DFT results

Crystal & Symmetry & System & Functional & Result & measured \\
\hline
Co2Fe3 & C2/m & +2.4% biaxial strain in the (001) plane & N12 & net magnetization 2.18 μB/atom & - \\
Sn3Si2C3 & Fmm2 & cell parameters taken from Ge3Si2C3 & WC & DOS near EF (about ±0.2 eV) 0.095 states/eV per atom & - \\
HfZr2PbO8 & I-42m & - & AM05 & CBM effective mass 0.75 m₀ & - \\
V2BiLuO8 & I-4 & - & PET-OMat-S (machine-learned potential) & bulk modulus B 138 GPa & - \\
Cr2Ta & Fd-3m & -1% uniaxial strain parallel to [111] & MN12-SX & DOS near EF (about ±0.2 eV) 0.483 states/eV per atom & - \\
PdKCsGe2 & P-6m2 & (10-10) plane strained biaxially by -1% & hybrid DFT (HSE06) & cell volume per atom 42.9 Å3/atom & - \\
AgK2SbO4 & I-4 & (001) in-plane biaxial strain of +2%, no out-of-plane cell relaxation & r2SCAN+SOC & computed minimum direct energy gap 1.292 eV & - \\
Pb2MgS3 & P-3m1 & - & DFT (PBEsol) & ΔEf -0.81 eV atom⁻¹ & - \\
CaYPt4In2 & P-6m2 & - & DFT (r2SCAN) & ΔEf -0.95 eV atom⁻¹ & - \\
AgCuGe4P6 & Cm & - & hybrid DFT (HSE06) & enthalpy of mixing ΔH_mix from the Imm2 end members CuGe2P3 and AgGe2P3 8.018 meV atom⁻¹ & - \\
spinel CdIn2O4 & Fd-3m & - & PBEsol+D3(BJ) & ΔEf -1.56 eV atom⁻¹ & - \\
ZnMgSi & F-43m & - & DFT (PBEsol) & elastic Debye temperature θD 373.2 K & - \\
ordered Al0.5In0.5As0.25Sb0.75 & C2 & - & DFT-LDA & cell volume per atom 29.2 Å3/atom & - \\
AlCu4Hf & F-43m & - & MACE-MPA-0 (machine-learned potential) & polycrystalline longitudinal sound velocity 4.642 km/s; transverse elastic wave velocity in the polycrystal 2.228 km/s; elastic Debye temperature θD 312.1 K & - \\
Al2ZnSe3Te & P1 & - & DFT (r2SCAN) & relative permittivity εr (electronic contribution, averaged over directions) 6.058; isotropically averaged refractive index n(λ → ∞) 2.461 & - \\
Si & C2/m & at 1 GPa & DFT (PBEsol) & minimum optical phonon frequency ω_min at the Γ point (imaginary modes negative) 64.75 cm⁻¹; orientation-averaged phonon thermal conductivity at 300 K 46.26 W/m-K; average κL at 300 K (isotopically pure) 47.62 W/m-K & Si (diamond cubic, Fd-3m) at ambient pressure: thermal conductivity 150 W/(m K) (300 K) \\